- magnesium palladium zirconium oxide Mg20PdZr9O40 (space group C2/m): DFT-HSE06 computed E_gap with SO coupling 3.61 eV
- iridium silicide Ir9Si10 (space group P21/m): DFT-PBEsol heat of formation -0.63 eV/atom
- gallium rhodium oxide Ga3RhO6 (space group P21/c): DFT-r2SCAN net magnetic moment μ 0.00 Bohr magnetons per atom
- Mn5Sc3Ti4O16 (space group P2/m), (110) surface: DFT-r2SCAN surface energy σ 1.15 J m-2
- CaCr6Te13O36 (space group P3), (10-12) surface: DFT-r2SCAN (remark: may be polar) surface energy σ 0.42 J m-2
- CuIn4Nb5O20 (space group P2/c): DFT-r2SCAN largest site-resolved magnetic moment 1.02 μB, net magnetization 0.00 T, lowest energy among non-FM spin configurations, referenced to FM -8 meV per magnetic atom
- Mg15Te4Se11 (space group P3m1): DD-r²SCANH with spin-orbit coupling DD-r2SCANH minimum direct gap minus fundamental gap 0.00 eV
- AsNdO4 (space group P21/c): PBE0 ρ_calc 5.88 g/cm³
- strontium platinum phosphide SrPt4P6 (space group C2/m): DFT-r2SCAN ρ_calc 8.97 g/cm³, E_hull (compound itself excluded from the hull) 31 meV/atom, atomisation energy per atom 4.97 eV/atom
- lanthanum indium aluminum oxide La2InAlO6 (space group P21/c), hydrogen interstitial defect (H_i): DFT-r2SCAN Eb of one added H atom -3.03 eV, ΔV on adding one H atom 12.5 Å^3, net spin moment change of the simulation cell after inserting one hydrogen atom 1 μB
- FGaO4W (space group C2/c): DFT-r2SCAN self-trapping energy EST of a hole 0.49 eV, separation between the STH level and the top of the valence band 1.38 eV
- CoVTe2 (space group P-3m1), (10-11) surface, slab: large: RPBE ΔE_H (RPBE) 0.13 eV, *OH adsorption energy ΔE from RPBE -0.85 eV, relative adsorption energy Ead(H) − Ead(OH) at the RPBE level 0.98 eV
- strontium calcium oxide SrCa3O4 (space group Pm-3m): HSEsol heat of formation -3.00 eV/atom
- O13Se3Zn4 (space group F-43c): a learned potential, harmonic, on a structure that the potential relaxed and DFT didn't lowest zone-center optical phonon frequency (MLIP, imaginary shown as negative) 21 cm-1, highest Γ-point phonon frequency without LO-TO splitting (machine-learning potential) 972 cm-1, lowest phonon frequency at cell-doubling wavevectors from a machine-learning potential (negative if imaginary) 17 cm-1, largest imaginary phonon frequency from a machine-learning potential (given as negative, 0 if none) 0 cm-1, maximum phonon frequency (machine-learning potential) 972 cm-1, ⟨ωph⟩ (ML potential) 397 cm-1
- N2OZr2 (space group C2/m): DD-r²SCANH with spin-orbit coupling DD-r2SCANH minimum direct gap minus fundamental gap 0.26 eV
- barium nickel titanium oxide Ba2NiTiO6 (space group P-3m1): r²SCAN+U cell volume per atom 14.0 Å³ per atom